Computed values

Crystal  Space group  System  Theory  Remark  Result  measured
GaAl2P3  P3m1  -  DFT (LDA)  -  directionally averaged hole effective mass (harmonic mean) 0.280 m_0  -
In3GaSe3S  -  sheet, -2.4% biaxial strain in its plane  revPBE+D3(BJ)  -  directionally averaged hole effective mass (harmonic mean) 0.288 m_0  -
SnSiO4  F222  biaxially strained by -2% in the (001) plane  DFT-PBE  doubtful  directionally averaged hole effective mass (harmonic mean) 2.676 m_0  -
vacancy-ordered double perovskite Cs2TeCl6  Fm-3m  -1.5% uniaxial strain along [110], other dimensions held  GLLB-SC  doubtful  directionally averaged hole effective mass (harmonic mean) 2.237 m_0  -
Cs2SnCl3I3  R3m  -  DFT-PBE  -  directionally averaged hole effective mass (harmonic mean) 0.877 m_0  -
ZnCdS2  R3m  uniaxial [0001] strain of -1.6%  DFT-r2SCAN  -  directionally averaged hole effective mass (harmonic mean) 0.397 m_0; E(ε) − E(0) 1.919 meV per atom; σ (uniaxial, tension positive) -1.560 GPa  -
Hf5S6Se4  Cm  -  PBE+D3(BJ)  -  directionally averaged hole effective mass (harmonic mean) 0.550 m_0  -
HfZnTl2S4  C2/m  -  DFT-PBE  -  directionally averaged hole effective mass (harmonic mean) 0.601 m_0  -
Rb2SBr3I3  R3m  shear strain of +3% between the [0001] and [1-100] directions  DFT-PBEsol  doubtful  directionally averaged hole effective mass (harmonic mean) 0.799 m_0  -
BeBrCl  Ima2  uniaxial [001] strain of +2%  PBE+D3(BJ)  doubtful  directionally averaged hole effective mass (harmonic mean) 3.211 m_0  -
BiOBr  P4/nmm  constrained to the BiOCl lattice  r2SCAN+D3(BJ)  doubtful  directionally averaged hole effective mass (harmonic mean) 0.954 m_0  -
BC8 C  -  biaxially strained by +1.2% in the (110) plane  rSCAN  -  directionally averaged hole effective mass (harmonic mean) 0.452 m_0  C (diamond, Fd-3m): hole mass 1.1 m_e (single crystal, 1e+16 carriers per cm³, 300 K, type IIb, p-type, optical)
GaScSi2O7  C2  -  DFT-PBE  -  directionally averaged hole effective mass (harmonic mean) 2.215 m_0  -
wurtzite CdS  P63mc  shear strain of +6.75% between the [11-20] and [0001] directions  DFT-PBE  -  directionally averaged hole effective mass (harmonic mean) 0.341 m_0; E(ε) − E(0) 5.538 meV per atom; shear stress 1.005 GPa  unstrained CdS (P63mc): hole mass 0.8 m_e (density-of-states)
BaO2  Pnma  -  LAK  doubtful  directionally averaged hole effective mass (harmonic mean) 2.607 m_0  -
LaSrRbTeO6  F-43m  at a pressure of 1.5 GPa  DFT-PBE  doubtful  directionally averaged hole effective mass (harmonic mean) 1.957 m_0  -
Mg4SSe2Te  P3m1  -  DFT-PBE  -  directionally averaged hole effective mass (harmonic mean) 0.501 m_0; modulus of rigidity (Hill average) 15.11 GPa; modulus of elasticity (Hill average) 40.62 GPa; elastic modulus C11 65.75 GPa; elastic modulus C12 34.90 GPa  -
Ba2AlTaO6  P4/mmm  -1% biaxial strain in the (100) plane  vdW-DF-C09  doubtful  directionally averaged hole effective mass (harmonic mean) 1.341 m_0  -
GaInY2O6  R3  -  DFT (LDA)  doubtful  directionally averaged hole effective mass (harmonic mean) 2.668 m_0  -
PbSi5N8  Pm  -  DFT-r2SCAN  doubtful  directionally averaged hole effective mass (harmonic mean) 1.913 m_0  -
PbCsCl2Br perovskite  P4/mmm  uniaxial [100] strain of -2%  DFT-PBE  -  directionally averaged hole effective mass (harmonic mean) 0.185 m_0; E(ε) − E(0) 2.542 meV per atom; σ (uniaxial, tension positive) -1.049 GPa  -
MgGeO2  P3m1  -  DFT-PBEsol  -  directionally averaged hole effective mass (harmonic mean) 2.618 m_0  -
BiHgAgS3  Cc  -  DFT-PBEsol  -  directionally averaged hole effective mass (harmonic mean) 0.573 m_0  -
Nb2S5  Pmmn  -  AM05  -  directionally averaged hole effective mass (harmonic mean) 1.058 m_0  -
PtTiRb4Br12  P-3m1  -  DFT-PBE  doubtful  directionally averaged hole effective mass (harmonic mean) 2.806 m_0  -
Ta2SrBa3O9  P63/mmc  -  DFT-r2SCAN  -  directionally averaged hole effective mass (harmonic mean) 2.623 m_0  -
TiHfSr2O6  Amm2  shear strain of +4.5% between the [001] and [100] directions  DFT-r2SCAN  -  directionally averaged hole effective mass (harmonic mean) 1.348 m_0; E(ε) − E(0) 7.733 meV per atom; shear stress 4.196 GPa  -
Hf2LaKO6  Pmm2  -  DFT (LDA)  doubtful  directionally averaged hole effective mass (harmonic mean) 1.681 m_0  -
SnTiBa2O6  P4/mmm  -  r2SCAN+rVV10  doubtful  directionally averaged hole effective mass (harmonic mean) 1.154 m_0  -
SnHfZn2O6  R3  shear strain of +3% between the [0001] and [11-20] directions  AM05  -  directionally averaged hole effective mass (harmonic mean) 2.094 m_0  -
Mg3H4O5  P-3m1  +2% strain along the [1-100] axis, no transverse cell relaxation  r2SCAN+rVV10  -  directionally averaged hole effective mass (harmonic mean) 1.355 m_0  -
SnGeSi2O8  C2  +1.6% strain along the [100] axis, no transverse cell relaxation  DFT-r2SCAN  -  directionally averaged hole effective mass (harmonic mean) 3.423 m_0  -